{"formula": "Re5PtB", "sg": "Cmcm, #63", "xc": "r2SCAN", "formation energy [eV/atom]": -0.09}